Within r2SCAN meta-GGA, Ga₁₂MgO₁₉ (R3̄) (temperature: 300) is found to have a r2SCAN BTE lattice thermal conductivity along c at 300 K of 6.88 W/m-K.
Within DFT (PBEsol), Ba4Bi3HgO12 (R-3c) is found to have a magnetic moment of 0.00 μ_B/atom.
ThPt₂Se₄ (I4₁/a) was studied in r²SCAN+rVV10 with the gap of HSE06, with independent particles, where its imaginary refractive index k of the film at 248 nm equals 1.70 and its n (film, λ = 248 nm) equals 2.87.
NiCo₂Zr₂YSb₃ (Imm2) was studied in Boltzmann equation in r²SCAN, where its off-diagonal fraction κOD/κL at 300 K (BTE, r2SCAN) equals 2.38 %, its ratio of largest to smallest principal lattice thermal conductivity at 300 K from the phonon Boltzmann equation at the r²SCAN level equals 1.26, its worst-direction phonon thermal conductivity kph at 300 K (Boltzmann transport, r2SCAN) equals 9.86 W/m-K, its ⟨Γ/ω⟩ (phonon BTE, r2SCAN, 300 K) equals 0.53 % and its mean phonon thermal conductivity at 300 K calculated with the r2SCAN functional equals 11.5 W/m-K.
Ca₂NaSbO (P4/mmm) was studied in G₀W₀@r²SCAN (with r²SCAN's spin-orbit coupling added), where its smallest direct bandgap in single-shot GW (G₀W₀) with spin–orbit effects equals 1.78 eV and its theoretical offset of the smallest direct gap above the band gap in G0W0 with SOC equals 0.00 eV.
Within HSE06 hybrid DFT, VK₃O₄ (Pnma) is found to have a theoretical smallest valence-to-conduction band separation at the same k-point of 5.72 eV.
Zr₈Li₃N₁₂ (Cmmm) was studied in r2SCAN meta-GGA, where its mass density equals 5.41 g/cm^3, its energy above the lowest-energy combination of other phases equals 76 meV/atom, its atomization energy per atom equals 6.31 eV/atom and its density of states at the Fermi level equals 0.28 per eV per atom.
InPS₄ (I4̄) was studied in r²SCAN+rVV10, where its B0 equals 26 GPa.
YTaRhIrSb2 (I212121) was studied in r2SCAN meta-GGA, where its volume equals 21.2 Å³ per atom.
Zr₂Hf₂HgSr₂BaO₁₂ (C2) (temperature: 300) was studied in Boltzmann equation in PET-MAD, on a structure that the potential relaxed and DFT didn't, where its off-diagonal fraction κOD/κL at 300 K (phonon Boltzmann transport, MLFF) equals 37.69 %, its relative contribution of four-phonon processes to the scattering of heat-carrying modes at 300 K, from the Boltzmann transport equation with a machine-learned potential equals 9.9 %, its phonon MFP at 50% of cumulative κL at 300 K from the Boltzmann transport equation with an MLIP equals 2.6 nm, its BTE-calculated a-axis lattice thermal conductivity κL at T = 300 K using a machine learning potential (MLP) equals 1.79 W/m-K, its lattice thermal conductivity along the b axis at 300 K from the Boltzmann transport equation with a machine-learning potential equals 1.77 W/m-K and its κL along c at 300 K (MLIP-BTE) equals 1.70 W/m-K.
Within r²SCAN+rVV10, CdInGaSnP4 (I-4) (temperature: 300) is found to have a lattice thermal conductivity along the most conductive direction at 300 K (BTE, r2SCAN) of 25.93 W/m-K, an isotopically pure average lattice thermal conductivity at 300 K (r2SCAN, BTE) of 26.61 W/m-K, a r2SCAN BTE 4ph share of heat-carrying phonon scattering at T = 300 K of 16.9 %, a phonon mean free path at which the normalized cumulative κL reaches 0.5 (BTE with r2SCAN, T = 300 K) of 399.5 nm, a r2SCAN-BTE κl ∥ a at 300 K of 25.93 W/m-K and a κL along b at 300 K (r2SCAN, phonon BTE) of 25.93 W/m-K.
Fe17O25 (C2/m) was studied in r²SCAN+U, where its magnetic moment equals 0.00 μ_B/atom.
In₃ScS₆ (R3) was studied in r2SCAN meta-GGA, where its formation energy per atom equals -1.09 eV/atom.
Within r²SCAN+U, V₂Ti₄O₁₁ (P1̄) is found to have a modulus of elasticity in shear of 93 GPa and a Young's modulus of 244 GPa.
Within HSE06+D3, TiS₂ (P6₃/mmc) (remark: without LO-TO splitting) is found to have a maximum zone-center phonon frequency (no LO-TO splitting) of 442 1/cm.
Within DFT (PBEsol), Al₄Ag₁₂Mg₁₃Ge₁₆ (I4̄3m) is found to have a B0 of 61 GPa.
Within derived from AMSET without the carriers' screening of phonons (r²SCAN's bands fitted to HSE06's, with spin-orbit coupling), and from the phonons' Boltzmann equation (r²SCAN), MgHgSi2As4 (I-4) is found to have a dimensionless figure of merit at 300 K, optimised over hole concentration, using the computed phonon thermal conductivity of 0.10.
MoTiLi₂O₆ (R3) was studied in r²SCANh, where its theoretical band-gap energy equals 3.86 eV.
Hf₃RbCs₂Ge₃SbO₁₆ (0 1 0) (Cmc2₁) was studied in r2SCAN meta-GGA (remark: perhaps lowered by a distortion), where its surface energy per unit area equals 0.94 J/m2.
SmPd5Ag2 (I4/mmm) was studied in r2SCAN meta-GGA, where its mass density equals 11.02 g/cm^3, its energy above the lowest-energy combination of other phases equals 11 meV/atom and its density of states at the Fermi level equals 0.27 per eV per atom.
Within r2SCAN meta-GGA, TiMg₂O₃ (R3̄m) is found to have a volume of 9.3 Å³ per atom.
Within r2SCAN meta-GGA, half-Heusler SnCoV is found to have a formation energy per atom of -0.09 eV/atom.
Within r²SCAN, from the optical spectrum, PdNa₃C₂ (R3̄m) is found to have an intraband plasma energy ħω_p of 3.18 eV.
Au₅Ag₅Rb₂ (Pmmm) was studied in r2SCAN meta-GGA, where its B0 equals 68 GPa.
Within r2SCAN meta-GGA, ordered Hf₀.₅Zr₀.₅N (P6₃/mmc) (ISPIN = 1) is found to have a formation energy per atom of -1.97 eV/atom.
ZnTeSeO₅ (Cc) was studied in r²SCAN+rVV10, where its magnetic moment equals 0.00 μ_B/atom.
Within Boltzmann equation in r²SCAN, with Sr's mass set to 40.1, SrCaO2 (R-3m) (temperature: 300, grain: 20, mass of: Sr, mass: 40.1) is found to have a direction-averaged κL (20 nm grains, 300 K, r²SCAN phonon BTE, one element's mass changed) of 6.55 W/m-K.
SnSrO₃ (Cmcm) was studied in r²SCAN with the gap of HSE06, with independent particles, where its max. principal optical refractive index extrapolated to zero photon energy equals 1.95 and its oscillator energy in the single-oscillator model of refractive index dispersion equals 9.9 eV.
Within r2SCAN meta-GGA, Pb₃In₄Hg₂ (011̄3) (P3̄m1) is found to have a surface energy per unit area of 0.29 J/m2.
MoBi₆O₁₂ (R3̄) (temperature: 900, bands: hse06, carriers: electrons, doping: 19) was studied in strained cells' stresses (r²SCAN), where its longitudinal modulus CL as entered in AMSET equals 105 GPa.
Pt₃SeS₂ (P4₂/mmc) (temperature: 900, bands: hse06, carriers: holes, doping: 19) was studied in r²SCAN's bands fitted to HSE06's (with spin-orbit coupling), where its band gap used in the calculation (HSE06 with spin-orbit coupling) equals 1.43 eV.
PtRh₃Y₃LaSbTe₃ (Amm2) (temperature: 300) was studied in r²SCAN+rVV10, where its r2SCAN BTE lattice thermal conductivity along c at 300 K equals 1.68 W/m-K.